Calculations on a (100) slab of YbRu$_{2}$Si$_{2}$ (I4/mmm, no. 139) (8.3 Å slab) with HSEsol yield an E$_{vac}$ − E$_{F}$ of 4.4 eV. Calculations on the (100) surface of CaRu2C2 (I4/mmm) (3.8 Å film) with DFT-r2SCAN yield an E$_{vac}$ − E$_{F}$ of 4.2 eV. With DFT-HSE06, we obtain for a (100) slab of ordered W$_{0.5}$Mo$_{0.5}$C (Imm2, no. 44) (7.2 Å slab) an E$_{vac}$ − E$_{F}$ of 4.4 eV. Calculations on a (0001) slab of TaAlSi (P3$_{2}$12, no. 153) (9.0 Å slab) with DFT-r2SCAN yield an E$_{vac}$ − E$_{F}$ of 4.0 eV. Calculations on the (10-10) surface of HfTaGaC (P-3m1) (13.7 Å film) with DFT-PBEsol yield an E$_{vac}$ − E$_{F}$ of 4.0 eV. Calculations on a (010) slab of La$_{3}$Co$_{2}$Ga$_{3}$ (C2/m, no. 12) (8.7 Å slab) with DFT-r2SCAN yield an E$_{vac}$ − E$_{F}$ of 3.3 eV. With r²SCAN+D3(BJ)-ATM, we obtain for the (100) surface of Nb3Rh7 (C2/m) (6.9 Å film) an E$_{vac}$ − E$_{F}$ of 3.9 eV. Calculations on the (110) surface of MgHf4Zn5 (P4/mmm) (9.1 Å film) with DFT-PBEsol yield an E$_{vac}$ − E$_{F}$ of 4.2 eV. Calculations on a (010) slab of NbPdSi (Pnma, no. 62) (9.4 Å slab) with DFT-PBEsol yield an E$_{vac}$ − E$_{F}$ of 4.5 eV. Calculations on a (10-10) slab of La$_{2}$Ir (P-3m1, no. 164) (7.3 Å slab) with DFT-PBEsol yield an E$_{vac}$ − E$_{F}$ of 2.5 eV. Calculations on a (110) slab of LaAgZn$_{2}$ (Fm-3m, no. 225) (12.1 Å slab) with r²SCAN+SOC yield an E$_{vac}$ − E$_{F}$ of 3.1 eV. Calculations on a (110) slab of K$_{3}$Sb$_{2}$ (C2/c, no. 15) (12.9 Å slab) with DFT-PBEsol yield an E$_{vac}$ − E$_{F}$ of 2.4 eV. With DFT-HSE06, we obtain for a (100) slab of Ag$_{2}$Al (C2/c, no. 15) (7.1 Å slab) (remark: doubtful) an E$_{vac}$ − E$_{F}$ of 4.3 eV. Calculations on the (001) surface of Pd2Au2AgCu2 (C2/m) (17.7 Å film) with r²SCAN+SOC yield an E$_{vac}$ − E$_{F}$ of 4.8 eV. With HISS, we obtain for a (11-20) slab of RhAl$_{3}$ (P6$_{3}$/mmc, no. 194) (4.3 Å slab) (remark: doubtful) an E$_{vac}$ − E$_{F}$ of 4.8 eV. Calculations on a (110) slab of TiRu$_{2}$Ni$_{3}$Al$_{4}$ (P4mm, no. 99) (6.3 Å slab) with DFT-HSE06 yield an E$_{vac}$ − E$_{F}$ of 4.6 eV. With DFT-PBEsol, we obtain for a (11-20) slab of Cr$_{2}$InCl$_{6}$ (P-31m, no. 162) (12.4 Å slab) an E$_{vac}$ − E$_{F}$ of 5.3 eV. Calculations on a (110) slab of VW$_{2}$Cr$_{3}$ (P4/mmm, no. 123) (8.4 Å slab) with DFT-PBEsol yield an E$_{vac}$ − E$_{F}$ of 4.9 eV. With HISS, we obtain for a (001) slab of Pt$_{2}$Pd$_{2}$Ni$_{5}$ (C2/m, no. 12) (11.0 Å slab) (remark: doubtful: the run may have ended in a false, metastable or unconverged electronic or spin state) an E$_{vac}$ − E$_{F}$ of 4.7 eV. Calculations on the (001) surface of RhSn4 (I41/acd) (11.6 Å film) with DFT-r2SCAN yield an E$_{vac}$ − E$_{F}$ of 4.4 eV. Calculations on a (100)-oriented slab of NiAl$_{2}$ (thickness ≈ 8 Å, indexed as {100} in the underlying tetragonal cell, Ga substituted for the outermost Al) with DFT-HSE06 yield an E$_{vac}$ − E$_{F}$ of 4.7 eV. With r²SCAN+rVV10, we obtain for a (001) slab of PdNi$_{2}$P (Cmcm, no. 63) (9.7 Å slab) an E$_{vac}$ − E$_{F}$ of 4.3 eV. With HSE12s, we obtain for a (101) slab of La$_{2}$Sc$_{4}$Ge$_{3}$O$_{2}$ (I4/mmm, no. 139) (8.4 Å slab) an E$_{vac}$ − E$_{F}$ of 2.6 eV. Calculations on the (110) surface of GaSn2Sb (I-42d) (9.0 Å film) with MS-B86bl yield an E$_{vac}$ − E$_{F}$ of 4.1 eV.